Calculated properties

Q: What does r²SCAN+rVV10 shifted to the HSE06 gap give for AgIn2Po3I in Cm?
A: The calculated optical absorption onset relative to Eg is 0.21 eV, the photon energy hν at the 10 per micron onset of direct absorption is 1.83 eV, the direct optical absorption coefficient α at λ = 589 nm is 18 per μm and the ideal solar conversion efficiency of a 0.5 micron thick PV cell without phonon-assisted absorption is 16.4 %.

Q: What does r2SCAN meta-GGA give for ScNpMoO6 in P4_2nm?
A: The Np magnetic moment is 2.57 Bohr magnetons and the Mo magnetic moment is 0.54 Bohr magnetons.

Q: What does r2SCAN meta-GGA give for CaMgZn17 in R3m?
A: The calculated band gap is 0.00 eV.

Q: What does r2SCAN meta-GGA give for SrCa2MgAu4 in R-3m?
A: The strontium 4d density of states at the Fermi energy per eV per strontium atom is 0.90, the calcium 3d density of states at the Fermi energy per eV per calcium atom is 0.65 and the gold 5d density of states at the Fermi energy per eV per gold atom is 0.043.

Q: What does HSE06 hybrid DFT give for CsGaO2 in Cmce?
A: The calculated Eg (direct) is 4.91 eV and the calculated band-gap energy (incl. SOC) is 4.76 eV.

Q: What does r2SCAN meta-GGA give for TmMgIn in P-62m (remark: 4f levels left out)?
A: The calculated band gap is 0.00 eV.

Q: What does r2SCAN meta-GGA give for NiRhIn2 in P4/mmm?
A: The imaginary part of the interband dielectric function at 3 eV is 8.8 and the imaginary part of the interband dielectric function at 5 eV is 7.7.

Q: What does r2SCAN meta-GGA give for Th(SeO3)2 in Pna21?
A: The number of electrons in occupied 2p states per O atom is 4.8 and the O 2p-band center vs. VBM (occupied states) is -2.50 eV.

Task: estimate the r2SCAN meta-GGA result for Ti10GaSb5 in I422.
Answer: average QTAIM atomic volume of Ti 12.8 Å3, average QTAIM atomic volume of Ga 20.3 Å3 and average QTAIM atomic volume of Sb 28.2 Å3

Task: estimate the r2SCAN meta-GGA result for Ta10Al6B in P-31m.
Answer: number of electrons in occupied 5d states per Ta atom 4.0, occupied Ta 5d band center relative to the Fermi level -2.11 eV, number of electrons in occupied 3p states per Al atom 2.4, occupied Al 3p band center relative to the Fermi level -2.77 eV, number of electrons in occupied 2p states per B atom 2.6 and occupied B 2p band center relative to the Fermi level -2.97 eV

Task: estimate the r2SCAN meta-GGA result for Ba8Ag2Si in Cm.
Answer: atomic volume 48.9 Å^3/atom

Q: What does r2SCAN meta-GGA give for Mg3AuZn8 in R3m?
A: The B0 is 85 GPa.

Q: What does r2SCAN meta-GGA give for LiBaMg2AlSi3O10F2 in P1?
A: The atomic volume is 11.9 Å^3/atom.

Q: What does HSE06 hybrid DFT give for P2Se2O9 in Cc?
A: The calculated Eg (direct) is 4.43 eV and the calculated band-gap energy (incl. SOC) is 4.38 eV.

Q: What does r2SCAN meta-GGA give for Y6SbP3S2 in C2/m?
A: The density of states at the Fermi level with spin-orbit coupling is 0.28 per eV per atom.

Q: What does r2SCAN meta-GGA give for Cm4Zr3TiO14 in R-3m?
A: The number of electrons in occupied 3d states per Ti atom is 1.9, the Ti 3d-band center vs. VBM (occupied states) is -3.70 eV, the number of electrons in occupied 2p states per O atom is 4.9 and the O 2p-band center vs. VBM (occupied states) is -2.93 eV.

Task: estimate the r2SCAN meta-GGA result for the 119Sn Mössbauer spectrum of Ba2Zn3AlSn4 in P-4m2.
Answer: average Mössbauer isomer shift (IS) referenced to CaSnO3 or SnO2 2.03 mm/s

Q: What does r2SCAN meta-GGA give for Pd4PtAu3 in I4/mmm?
A: The density of states at the Fermi level is 0.69 per eV per atom.

Q: What does r2SCAN meta-GGA give for Mn3S4 in P-1?
A: The density of states at the Fermi level is 0.10 per eV per atom.

Q: What does r²SCAN+rVV10 give for Ta2IrS6 in C2/m?
A: The 450 nm reflectance is 37 %, the 550 nm reflectance is 30 %, the 633 nm reflectance is 31 % and the 650 nm reflectance is 32 %.

Task: estimate the r2SCAN meta-GGA result for ScZr4 in I4/m.
Answer: unscreened plasma frequency 4.23 eV, √⟨v_F²⟩ 3.28 ×10⁵ m/s, ρ0 × λ 9.68 ×10⁻¹⁶ Ω m², smallest intraband plasma frequency 4.21 eV, largest principal plasma frequency 4.28 eV and best-axis ρλ 9.08 ×10⁻¹⁶ Ω m²

Task: estimate the r2SCAN meta-GGA result for HfGeAs in P4/nmm.
Answer: number of electrons in occupied 4p states per As atom 3.6 and occupied As 4p band center relative to the Fermi level -2.75 eV

Q: What does r²SCAN+U+rVV10 give for CuPdCl6 in C2/m?
A: The energy above the ground-state hull is 24 meV atom⁻¹ and the density ρ is 3.66 g/cc.

Task: estimate the r²SCAN+U result for Hg2CrPaO6 in R-3.
Answer: number of electrons in occupied 5d states per Hg atom 9.9, Hg 5d-band center vs. VBM (occupied states) -5.92 eV, number of electrons in occupied 3d states per Cr atom 4.0, Cr 3d-band center vs. VBM (occupied states) -2.07 eV, number of electrons in occupied 6d states per Pa atom 1.8 and Pa 6d-band center vs. VBM (occupied states) -4.23 eV